Computed values

Q: What does DFT (r2SCAN) give for CsClF6 (R-3) (+1.6% biaxial strain in the (0001) plane)?
A: The mean atomic volume is 17.7 Å^3/atom.

Task: estimate the MACE-MPA-0 (machine-learned potential) result for La2PdZnAs2O2 (P-4m2) (+0.8% biaxial strain in the (110) plane).
Answer: mean atomic volume 18.6 Å^3/atom